{"formula": "Si–Sn bond oxidation in SiH₃-SnH₃ (SiGeSn cluster model) by aqueous H₂O₂", "case": "extra explicit H2O: 3, etchant: 1 mol/L, reaction type: multistep oxidation", "xc": "ωB97M-V/C-PCM//B3LYP-D4", "remark": "this method missed its lab check; the change with temperature is unreliable", "log10 of the Eyring rate constant per bond (s⁻¹) at 80 °C and 1 M etchant": -6.5}
{"formula": "the aqueous cleavage of the Hf-O bond of Hf(OH)3-OSi(OH)3 (a cluster model of a silicate of Hf) by H3PO4", "case": "3 further explicit waters, etchant at 1 mol/L, a path on which the metal first binds the new group", "xc": "r2SCAN-D4/SMD//B3LYP-D4", "remark": "this method missed its lab check; the change with temperature is unreliable; the metal has fewer neighbors than in many solids, so may react far more easily than its film; the metal may hold too few waters; ωB97M-V's barriers on metals are below measured ones; forms with a further bridge, which can be much lower, were left out", "log10 of the Eyring rate constant per bond (s⁻¹) at 80 °C and 1 M etchant": 4.6, "log10 of the Eyring rate constant per bond (s⁻¹) at 160 °C and 1 M etchant": 6.1}
{"formula": "aqueous cleavage of the Ge-Cl bond of Ge(OH)3-Cl by H2O2 (keeping its O-O bond)", "case": "explicit solvation by 3 further H2O, 1 mol dm⁻³ etchant, by an associative mechanism", "xc": "LC-ωPBE-D3(BJ)/SMD//B3LYP-D4", "remark": "this method missed its lab check; the change with temperature is unreliable", "log10 of the Eyring rate constant per bond (s⁻¹) at 80 °C and 1 M etchant": 2.7}
{"formula": "aqueous-phase scission of the tin–oxygen bond in Sn(OH)₃-OSn(OH)₃ (a molecular model for SnO₂) by H₂O₂ (whose oxygen–oxygen bond stays intact)", "case": "1 M etchant, 3 more waters treated explicitly, bond from the metal to the incoming group forms first", "xc": "r2SCAN-D4/SMD//B3LYP-D4", "remark": "this method missed its lab check; the change with temperature is unreliable; the metal has fewer neighbors than in many solids, so may react far more easily than its film; the metal may hold too few waters; ωB97M-V's barriers on metals are below measured ones; forms with a further bridge, which can be much lower, were left out", "log10 of the Eyring rate constant per bond (s⁻¹) at 80 °C and 1 M etchant": 5.6}